Within transition-state theory on PBEsol with r2SCAN+rVV10's prefactor, a Ta adatom on bare AlN(10-10) (remark: the same calculation in r2SCAN+rVV10 missed its lab check on barriers; assumes that the spin changes freely along the path) is found to have a rate per path of hopping in the easiest direction (25 °C) of 0.00013 s⁻¹, a rate per path of hopping in the easiest direction (100 °C) of 0.29 s⁻¹, a rate per path of hopping in the easiest direction (250 °C) of 1800 s⁻¹ and a rate per path of hopping in the easiest direction (400 °C) of 230000 s⁻¹.

Within transition-state theory on RPBE, a single Ru adatom on Rh(111) covered by one pseudomorphic Co layer (remark: not checked against measurements; it's partly embedded in the top layer; functionals disagree on its spin; the added element's arrangement is assumed; the prefactor is assumed, and may be tenfold off; only a scale, as the barrier is under 3 kT) is found to have a rate per path of hopping in the easiest direction (25 °C) of 9.6e+11 s⁻¹, a rate per path of hopping in the easiest direction (100 °C) of 1.7e+12 s⁻¹, a rate per path of hopping in the easiest direction (250 °C) of 3.8e+12 s⁻¹ and a rate per path of hopping in the easiest direction (400 °C) of 6.1e+12 s⁻¹.

Within transition-state theory on r2SCAN+rVV10, an individual Mo adatom on Cu(100) in the presence of 0.25 ML of coadsorbed N (remark: not checked against measurements; the search for paths was incomplete; the adatom is metastable, as it's lower once it enters or rearranges the surface; the added element's arrangement is assumed; the prefactor is assumed, and may be tenfold off) is found to have a rate per path of hopping in the easiest direction (25 °C) of 4.3e-09 s⁻¹, a rate per path of hopping in the easiest direction (100 °C) of 9.6e-05 s⁻¹, a rate per path of hopping in the easiest direction (250 °C) of 9.5 s⁻¹ and a rate per path of hopping in the easiest direction (400 °C) of 5900 s⁻¹.

Within transition-state theory on r2SCAN+rVV10, an isolated Zn adatom on clean m-ZrO2(-111) (remark: this method missed its lab check on barriers) is found to have a rate per path of hopping in the easiest direction (25 °C) of 6.6e+08 s⁻¹, a rate per path of hopping in the easiest direction (100 °C) of 5.2e+09 s⁻¹, a rate per path of hopping in the easiest direction (250 °C) of 5.4e+10 s⁻¹ and a rate per path of hopping in the easiest direction (400 °C) of 2e+11 s⁻¹.

Within transition-state theory on RPBE with r2SCAN+rVV10's prefactor, a single F adatom on Ir(111) (remark: the same calculation in r2SCAN+rVV10 missed its lab check on barriers) is found to have a rate per path of hopping in the easiest direction (25 °C) of 6.8e+06 s⁻¹, a rate per path of hopping in the easiest direction (100 °C) of 9.6e+07 s⁻¹, a rate per path of hopping in the easiest direction (250 °C) of 2e+09 s⁻¹ and a rate per path of hopping in the easiest direction (400 °C) of 1.1e+10 s⁻¹.

Within transition-state theory on rev-vdW-DF2, a single gold atom on the ruthenium (0001) surface covered by a full monolayer of hydrogen at fcc hollow sites (remark: the same calculation in r2SCAN+rVV10 missed its lab check on barriers; the prefactor is assumed, and may be tenfold off) is found to have a rate per path of hopping in the easiest direction (25 °C) of 3e+08 s⁻¹, a rate per path of hopping in the easiest direction (100 °C) of 2.8e+09 s⁻¹, a rate per path of hopping in the easiest direction (250 °C) of 3.8e+10 s⁻¹ and a rate per path of hopping in the easiest direction (400 °C) of 1.7e+11 s⁻¹.

an isolated Cu adatom on W(110) whose top layer contains Zn at a fraction of 1/4 was studied in transition-state theory on PBEsol with r2SCAN+rVV10's prefactor (remark: not checked against measurements; the added element's arrangement is assumed), where its rate per path of hopping in the easiest direction (25 °C) equals 5200 s⁻¹, its rate per path of hopping in the easiest direction (100 °C) equals 260000 s⁻¹, its rate per path of hopping in the easiest direction (250 °C) equals 2.2e+07 s⁻¹ and its rate per path of hopping in the easiest direction (400 °C) equals 2.7e+08 s⁻¹.

Within transition-state theory on PBEsol with r2SCAN+rVV10's prefactor, an isolated Mo adatom on Ta(110) whose top layer contains Ag at a fraction of 1/4 (remark: not checked against measurements; the added element's arrangement is assumed) is found to have a rate per path of hopping in the easiest direction (25 °C) of 8.8e-08 s⁻¹, a rate per path of hopping in the easiest direction (100 °C) of 0.00087 s⁻¹, a rate per path of hopping in the easiest direction (250 °C) of 31 s⁻¹ and a rate per path of hopping in the easiest direction (400 °C) of 11000 s⁻¹.